When Ba2 Fe1 O6 Pb1 (Fm-3m, #225) is calculated with PBEsol (remark: not the ground state), the atomic volume is 13.7 A^3/atom.
We ran B1WC on MgZnPbTiO6 (R3) (on the lattice of MgZnPbMnO6) and found that its calculated min. direct gap is 3.430 eV.
We ran r2SCAN on Ba1 O6 Ta4 (P4/mmm, #123) and found that its atomic volume is 13.1 A^3/atom.
When V2Ir3Zn (P4/mmm) is calculated with vdW-DF3-opt1, the calculated energy gap is 0.00 eV.
When Au2 Ge1 La1 Zn1 (P4/nmm, #129) is calculated with MACE-MPA-0 (machine-learned potential), the atomic volume is 21.4 A^3/atom.
We ran r2SCAN-L on Hf1 O8 Si1 Sn2 (Pmmm, #47) (remark: doubtful: it includes the strain energy of another functional's geometry) and found that its ΔE vs. Immm order is 61.88 meV atom⁻¹.
We ran HSE06 on Lu3 Nb1 O7 (Cmcm, #63) (remark: doubtful) and found that its electron effective mass m* is 2.07 m₀.
When C6H14O5 (C2, #5) (at a pressure of 3 GPa) is calculated with rVV10 (remark: doubtful), the hole conductivity effective mass (directional harmonic mean) is 2.194 m₀.